First-principles data

We ran MACE-MPA-0 (machine-learned potential) on Mg2CdZnO4 (P4/mmm) and found that its shear modulus (Hill average) is 68.67 GPa, its Young's modulus (Hill average) is 178.0 GPa, its elastic constant C11 is 221.7 GPa, its elastic constant C12 is 110.4 GPa, its elastic constant C13 is 108.0 GPa and its elastic constant C33 is 215.3 GPa.
We ran SevenNet-l3i5 (machine-learned potential) on ScAlGaN3 (Cm) and found that its shear modulus (Hill average) is 68.51 GPa, its Young's modulus (Hill average) is 180.2 GPa, its Poisson's ratio (Hill average) is 0.315, its longitudinal speed of sound in a polycrystal is 7.839 km/s, its transverse speed of sound in a polycrystal is 4.073 km/s and its elastic Debye temperature is 587.8 K.
We ran PBE on Na2CaNI (P4/mmm) (remark: doubtful) and found that its shear modulus (Hill average) is 23.66 GPa, its Young's modulus (Hill average) is 56.92 GPa, its elastic constant C11 is 48.72 GPa, its elastic constant C12 is 13.69 GPa, its elastic constant C13 is 18.35 GPa and its elastic constant C33 is 109.8 GPa.
We ran EAM (force field) on FePd3Ni3Al (P-4m2) and found that its shear modulus (Hill average) is 39.41 GPa, its Young's modulus (Hill average) is 107.6 GPa, its elastic constant C11 is 159.0 GPa, its elastic constant C12 is 121.1 GPa, its elastic constant C13 is 119.0 GPa and its elastic constant C33 is 159.4 GPa.
When Ga4P2AsSb (R3m) is calculated with GFN1-xTB (tight binding) (remark: doubtful: the cell is unstable against strain in DFT), the shear modulus (Hill average) is 23.91 GPa, the Young's modulus (Hill average) is 63.54 GPa, the elastic constant C11 is 94.21 GPa, the elastic constant C12 is 54.46 GPa, the elastic constant C13 is 34.78 GPa and the elastic constant C33 is 120.5 GPa.
When Al4As3Sb (Pmm2) is calculated with PET-MAD-S 1.6 (machine-learned potential), the shear modulus (Hill average) is 36.50 GPa and the Young's modulus (Hill average) is 91.55 GPa.
We ran PET-OMat-S (machine-learned potential) on NbVCN (Pmm2) and found that its shear modulus (Hill average) is 184.9 GPa, its Young's modulus (Hill average) is 461.8 GPa, its Poisson's ratio (Hill average) is 0.249, its longitudinal speed of sound in a polycrystal is 8.934 km/s, its transverse speed of sound in a polycrystal is 5.167 km/s and its elastic Debye temperature is 787.9 K.
We ran PET-OMat-S (machine-learned potential) on ZrC (Fm-3m) (on the lattice of NbC) and found that its shear modulus (Hill average) is 226.4 GPa, its Young's modulus (Hill average) is 563.5 GPa, its elastic constant C11 is 781.8 GPa, its elastic constant C12 is 159.8 GPa, its elastic constant C44 is 182.7 GPa and its Poisson's ratio (Hill average) is 0.244. In experiments on unstrained ZrC (B1, Fm-3m), the Young's modulus is 400 GPa. In experiments on unstrained ZrC (cubic, Fm-3m), the shear modulus is 170 GPa (polycrystal, 293 K) and the Poisson's ratio is 0.19.
When Fe2MnPd3Ni2 (Amm2) is calculated with PET-OMat-S (machine-learned potential) (remark: not the ground state), the shear modulus (Hill average) is 61.34 GPa, the Young's modulus (Hill average) is 162.8 GPa, the Poisson's ratio (Hill average) is 0.327, the longitudinal speed of sound in a polycrystal is 5.050 km/s, the transverse speed of sound in a polycrystal is 2.561 km/s and the elastic Debye temperature is 359.9 K.
When TiNbRu2 (Fm-3m) is calculated with MACE-MPA-0 (machine-learned potential), the shear modulus (Hill average) is 47.90 GPa, the Young's modulus (Hill average) is 133.2 GPa, the elastic constant C11 is 254.5 GPa, the elastic constant C12 is 175.6 GPa, the elastic constant C44 is 54.50 GPa and the Poisson's ratio (Hill average) is 0.390.
We ran MACE-MPA-0 (machine-learned potential) on Ti3Ni3Ge2Si (P-6) and found that its shear modulus (Hill average) is 73.86 GPa, its Young's modulus (Hill average) is 191.2 GPa, its elastic constant C11 is 221.1 GPa, its elastic constant C12 is 94.16 GPa, its elastic constant C13 is 132.6 GPa and its elastic constant C33 is 245.3 GPa.
When GeSc2Se2Te2 (R3m) is calculated with PET-MAD-S 1.6 (machine-learned potential), the shear modulus (Hill average) is 6.51 GPa, the Young's modulus (Hill average) is 17.72 GPa, the elastic constant C11 is 44.27 GPa, the elastic constant C12 is 26.38 GPa, the elastic constant C13 is 10.54 GPa and the elastic constant C33 is 24.07 GPa.
We ran MACE-MPA-0 (machine-learned potential) on ZnSiO3 (R32) and found that its shear modulus (Hill average) is 77.77 GPa, its Young's modulus (Hill average) is 207.1 GPa, its elastic constant C11 is 315.0 GPa, its elastic constant C12 is 191.9 GPa, its elastic constant C13 is 102.8 GPa and its elastic constant C33 is 417.8 GPa.
When EuTe (Fm-3m) is calculated with PET-OMat-S (machine-learned potential), the shear modulus (Hill average) is 22.35 GPa, the Young's modulus (Hill average) is 55.29 GPa, the elastic constant C11 is 89.01 GPa, the elastic constant C12 is 8.02 GPa, the elastic constant C44 is 14.68 GPa and the Poisson's ratio (Hill average) is 0.237. When it is measured, the C11 is 93.6 GPa (77.6 K), the C12 is 6.7 GPa (77.6 K) and the C44 is 16.3 GPa (77.6 K).
We ran MACE-MPA-0 (machine-learned potential) on cristobalite-type BPO4 (I-4) and found that its shear modulus (Hill average) is 60.90 GPa, its Young's modulus (Hill average) is 134.2 GPa, its elastic constant C11 is 154.6 GPa, its elastic constant C12 is -45.27 GPa, its elastic constant C13 is 41.24 GPa and its elastic constant C33 is 148.2 GPa.
When TiMoCN (R3m) is calculated with SevenNet-0 (machine-learned potential), the shear modulus (Hill average) is 58.49 GPa, the Young's modulus (Hill average) is 163.2 GPa, the elastic constant C11 is 346.8 GPa, the elastic constant C12 is 251.6 GPa, the elastic constant C13 is 211.8 GPa and the elastic constant C33 is 311.1 GPa.